Crystal; Symmetry; Method; Height above the crystal of the lowest other structure that a search finds, as a learned potential, and not DFT, relaxes both [meV per atom]
Au2ZnGa2; P63/mmc; a learned potential; 1